Computed values

Fm-3m LiCl(100) on P63/mmc MoTe2(0001); r2SCAN+rVV10; ideal work of separation 0.229 J/m²; closest atomic contact across the interface 3.57 Å; interface dipole barrier 0.0773 eV
BiInHf2O8 (space group P2); DD-r2SCANH with spin-orbit coupling; DD-r2SCANH minimum direct gap minus fundamental gap 0.00 eV
rhombohedral Al2O3(11-23)/orthorhombic RbO(013) interface, coincidence cell 3; r2SCAN+rVV10; ideal work of separation 1.32 J/m²; closest atomic contact across the interface 1.75 Å; interface dipole barrier 2.54 eV
Be2 Ni2 Ru1 Zr1 (space group Cmmm, #65), (201) face, spin polarisation off; DFT-r2SCAN; electron work function 4.33 eV
Be2 F8 Hf1 (space group P4/nnc, #126); DFT-r2SCAN; volume per atom 11.9 Å^3/atom
Ti5Ge3 contact to GaP(100); r2SCAN with HSE06 band edges (remark: this method failed a lab check: a barrier's change between two contacts on one III–V crystal; this method failed a lab check: a barrier's change between two nitrides or other such compounds on Si or Ge); Schottky barrier Φ_n 1.18 eV; Schottky barrier Φ_p 1.05 eV
Ag1 Au1 Hf6 (space group P4/mmm, #123); DFT-r2SCAN; E_f -0.17 eV per atom
orthorhombic BaAg2(011)/L10 NbIr(101) interface; r2SCAN+rVV10; ideal work of separation 1.82 J/m²; closest atomic contact across the interface 2.76 Å; contact potential difference -1.96 eV
P1 Sc3 (space group Cmcm, #63); DFT-PBEsol; compression modulus 79 GPa
hexagonal In2Se3(10-10) on top of tetragonal BaTiO3(110); r2SCAN+rVV10 with HSE06 band edges; valence band discontinuity ΔE_v (positive if higher in In2Se3) 1.86 eV; conduction band discontinuity ΔE_c (positive if higher in In2Se3) 0.445 eV
P6/mmm VB2(10-11) on Fm-3m Li3Sb(111); r2SCAN+rVV10 with HSE06 band edges (remark: this method failed a lab check: a barrier's change between two metals on one substrate); Schottky barrier Φ_n 0.813 eV; Schottky barrier Φ_p 0.216 eV
P-3m1 MgBr2(0001) on F-43m BeTe(110); r2SCAN+rVV10 with HSE06 band edges; valence band discontinuity ΔE_v (positive if higher in MgBr2) -2.42 eV; conduction band discontinuity ΔE_c (positive if higher in MgBr2) 0.652 eV
fcc Au(100)/rhombohedral CsGeI3(11-20) interface; r2SCAN+rVV10 (remark: this method failed a lab check: work of separation); ideal work of separation 0.491 J/m²
Fd-3m Ge(111) on Fd-3m Si(111); r2SCAN+rVV10 with HSE06 band edges; valence band discontinuity ΔE_v (positive if higher in Ge) 0.861 eV; conduction band discontinuity ΔE_c (positive if higher in Ge) 0.416 eV; vs lab value: the interface of Ge with Si (amorphous): conduction band offset = 0.5 eV (Si's edge is the higher, film, a-Si/a-Ge, from optical gaps and measured zero valence offset); the interface of Si with Ge: valence band offset = 0.4 eV (Ge's edge is the higher, inferred from common Al2O3 conduction band reference, not a direct heterojunction, internal photoemission)
orthorhombic SrSnO3(001) on top of tetragonal CuInS2(110); r2SCAN+rVV10 with HSE06 band edges; valence band discontinuity ΔE_v (positive if higher in SrSnO3) -2.38 eV; conduction band discontinuity ΔE_c (positive if higher in SrSnO3) 0.00199 eV
R-3c Al2O3(0001) on Pnnm FeP2(010); r2SCAN+rVV10; ideal work of separation 0.681 J/m²; closest atomic contact across the interface 2.44 Å; interface dipole barrier -0.0480 eV
P-3m1 CaMg2N2(0001) on Fm-3m SrS(100); r2SCAN+rVV10; ideal work of separation 0.552 J/m²; closest atomic contact across the interface 2.64 Å; interface dipole barrier 0.477 eV
I4/m Ta4N5(001) on P21/c Pt5Se4(001); r2SCAN+rVV10; ideal work of separation 1.68 J/m²; closest atomic contact across the interface 2.66 Å; contact potential difference -2.49 eV
cubic KZnF3(110) on top of rhombohedral LiRhO2(10-14); r2SCAN+rVV10 with HSE06 band edges; valence band discontinuity ΔE_v (positive if higher in KZnF3) -3.79 eV; conduction band discontinuity ΔE_c (positive if higher in KZnF3) -0.800 eV
Cs1 Hf3 N16 Sc1 Zr8 (space group P-3m1, #164); DFT-r2SCAN; net magnetization 0.00 Bohr magnetons per atom
β-ThCl4(001) on top of SiC(100) (F-43m); r2SCAN+rVV10 with HSE06 band edges; valence band discontinuity ΔE_v (positive if higher in ThCl4) -2.45 eV; conduction band discontinuity ΔE_c (positive if higher in ThCl4) 0.406 eV
Hf1 N2 Pa1 (space group P4/mmm, #123), (210) face; DFT-r2SCAN; surface energy γ 1.72 J/m²
trigonal CaI2(0001)/trigonal Se(10-10) interface; r2SCAN+rVV10; ideal work of separation 0.176 J/m²; closest atomic contact across the interface 3.63 Å; interface dipole barrier -0.0907 eV
P-3m1 MgCl2(0001) on I41/amd TiO2(101); r2SCAN+rVV10; ideal work of separation 0.211 J/m²; closest atomic contact across the interface 2.89 Å; interface dipole barrier -0.0647 eV